Computed values

crystal & symmetry & system & theory & theoretical direct gap E_g,dir [eV] \\
\hline
CsPbCoH6 & #8 & - & MGGAC & 2.437 \\
Sr2AuAsO6 & #12 & -0.75% isotropic strain within the (010) plane & DFT (PBEsol) & 1.679 \\